Simulation summary

- the reaction CH3CH2OH* + Cl* → CH3CH2O* + HCl* on Ni(111): harmonic transition-state theory on rev-vdW-DF2 (remark: this method missed its lab check on barriers) log10 of the forward rate constant in s⁻¹ at 200 °C, per site at unit coverages -0.1, log10 of the forward rate constant in s⁻¹ at 300 °C, per site at unit coverages 2.2, log10 of the forward rate constant in s⁻¹ at 400 °C, per site at unit coverages 3.8, log10 of the reverse rate constant in s⁻¹ at 300 °C, per site at unit coverages 9.3
- HfO2 (space group Pca21), vacancy of O next to a vacancy of O, charge -1, spin 1/2, on the O site with 4 Hf at a mean 2.18 Å and the O site with 4 Hf at a mean 2.18 Å, about C1 symmetry, nucleus: O with 3 Hf at 2.02 to 2.16 Å, 3.59 Å from the atom with the most spin: DFT-HSE06 (remark: this charge is never the stable one; the electron may be partly the host's own) site-projected net spin of p character (PAW sphere) 0.013 electrons
- wurtzite GaN (space group P63mc), interstitial Cu, charge +1, no free-carrier scattering, 1e20 defects/cm³, averaged over directions: r2SCAN + T-matrix and Boltzmann transport (remark: this method missed its lab check on dopants that give free carriers; the defect's scattering is probably a little low) κL (300 K, massless defect, IFC perturbation only) 131 W/(m K)
- amorphous InGaZnO4, Zn atom (bonded to 5 O; 3.69 Å from the defect) at an O vacancy holding two H (charge +2; as one H on metal and a hydroxyl; the missing O was bonded to 3 In and 1 Ga; nearest metals In at 2.1 Å, In at 2.2 Å, Ga at 2.3 Å, In at 2.4 Å and Ga at 3.4 Å): LAK on r2SCAN geometries (remark: such values missed their lab check; a learned potential made the glass) ⁶⁷Zn quadrupole coupling constant (C_Q) -22.9 MHz